| Crystal | Symmetry | Functional | Result |
|---|---|---|---|
| LiBa2O2Br | I4/mmm | r2SCAN+rVV10 | density 4.90 g/cm³; cohesive energy 4.72 eV/atom |
| Ir1 Sn1 U1 | P-62m | DFT (r2SCAN) | density 14.16 g/cm³; energy above competing phases -112 meV/atom; cohesive energy 5.95 eV/atom; states at Fermi level 0.77 per eV per atom |
| K2 Mo1 Nb2 O9 | Cm | DFT (r2SCAN) | density 4.44 g/cm³; cohesive energy 5.83 eV/atom |
| As2 F3 Mn2 Ta1 | Amm2 | r2SCAN+rVV10 | density 5.80 g/cm³; energy above competing phases 399 meV/atom; cohesive energy 4.49 eV/atom; states at Fermi level 0.10 per eV per atom |